Calculated properties

DFT-PBEsol predicts that GaAlSTeSe in P1 (P1 order with 36% unlike pairs) has a configurational energy relative to the ordered P1 structure containing 71% unlike pairs of -0.102 meV/atom.
r2SCAN-L gives ordered AgSn0.5Ge0.5SiP3 in No. 1 (P1 order with 43% unlike pairs) (remark: doubtful: it includes the strain energy of another functional's geometry) a configurational energy relative to the ordered P1 structure containing 71% unlike pairs of -3.709 meV/atom.